{"compound": "GaAl3N4 (gallium aluminum nitride)", "space_group": "P3m1", "method": "PBE", "remark": "without LO-TO splitting", "highest Γ-point phonon frequency [1/cm]": 794}
{"compound": "Ti", "space_group": "P6/mmm", "system": "+0.8% biaxial strain in the (11-20) plane", "method": "MACE-MPA-0 (machine-learned potential)", "lowest zone-center optical phonon frequency (negative if imaginary) [1/cm]": 84.11}